formula	case	theory	remark	infrared intensity per cell for polarization perpendicular to the surface [km/mol]
Si(100)-(2×1), with one H on each dimer atom	band of the antisymmetric C-H stretch of CH3 bonded to C (2 modes per cell) at the reacting site after the step Si-H* + Si(nPr)(OMe)3 → Si-Si(nPr)(OMe)2* + MeOH, 1.2 nm² cell	r2SCAN+rVV10	not checked against measurements; this method's intensities are noisy on Si and Ge, and weak ones by twofold or more; the product may have lower forms	19